| Compound | Symmetry | Method | Density [g/cc] | Energy relative to competing phases [meV per atom] | Energy of cohesion [eV/atom] | Density of states at the Fermi energy [per eV per atom] |
|---|---|---|---|---|---|---|
| HfTiZnN | P63mc | r2SCAN meta-GGA | 8.86 | 123 | 5.38 | 0.42 |